First-principles data

r²SCAN+rVV10 predicts that the (101) facet of niobium nickel arsenide NbNiAs (Pnma) (no spin) has a surface energy of 2.01 J/m2.

r2SCAN gives the (11-1) facet of magnesium mercury palladium sulfide Mg8Hg3PdS12 (P1) a surface energy of 0.52 J/m2.

PBEsol gives the (101) facet of La17Sc6SbO36 (P1) (remark: may be polar) a surface energy of 0.99 J/m2.

r2SCAN predicts that the (031) facet of Y2ThCo intermetallic (Pnma) has a surface energy of 1.06 J/m2.

r2SCAN gives the (0001) facet of lithium copper sulfide LiCu2S2 (P-3m1) a surface energy of 0.34 J/m2.

r²SCAN+rVV10 gives the (11-2) facet of TiTaMo intermetallic (C2/m) a surface energy of 2.83 J/m2.

r²SCAN+rVV10 predicts that the (102) facet of thallium silver gallium telluride TlAg2GaTe4 (I-4) has a surface energy of 0.40 J/m2.

r2SCAN predicts that the (104) facet of SmNi2Sn2 intermetallic (P4/nmm) (no spin) has a surface energy of 1.22 J/m2.